Formula, Space group, Case, Theory, Remark, Result
trigonal WVS3Se, No. 156, -, DFT-PBE, -, density of electronic states g(E) within roughly 0.4 eV on either side of the Fermi level 0.249 states/eV per atom; spin polarization near the Fermi level -17.50 %; largest local spin magnetic moment μ_spin 0.977 μ_B
tetragonal sodium germanide NaGe5, No. 113, -, DFT-PBEsol, -, density of electronic states g(E) within roughly 0.4 eV on either side of the Fermi level 0.200 states/eV per atom
trigonal Si2CGe, No. 156, -, DFT (LDA), -, density of electronic states g(E) within roughly 0.4 eV on either side of the Fermi level 0.205 states/eV per atom
trigonal tantalum niobium carbide TaNbC2, No. 164, "antimony-on-niobium substitution, 12.5% Sb doping", DFT-PBE, -, density of electronic states g(E) within roughly 0.4 eV on either side of the Fermi level 0.353 states/eV per atom
cubic calcium palladium oxide CaPd3O4, No. 223, "nitrogen-on-oxygen substitution, 1/16 substitution", MS2, doubtful, density of electronic states g(E) within roughly 0.4 eV on either side of the Fermi level 0.211 states/eV per atom
Li3TlTe3, Pm-3m, "neutral Tl vacancy, 28-atom cell", DFT (LDA), -, density of electronic states g(E) within roughly 0.4 eV on either side of the Fermi level 0.479 states/eV per atom
tetragonal Ru-Co-Al compound RuCo5Al6, No. 123, "manganese-on-cobalt substitution (site 1 of 3), 1/10 substitution", DFT-PBE, -, density of electronic states g(E) within roughly 0.4 eV on either side of the Fermi level 0.483 states/eV per atom; spin polarization near the Fermi level -21.95 %; net spin magnetisation per cell 1.978 μ_B; largest local spin magnetic moment μ_spin 2.161 μ_B
trigonal tantalum niobium carbide TaNbC, No. 156, "boron-on-carbon substitution, 1/9 substitution", SCAN, -, density of electronic states g(E) within roughly 0.4 eV on either side of the Fermi level 0.341 states/eV per atom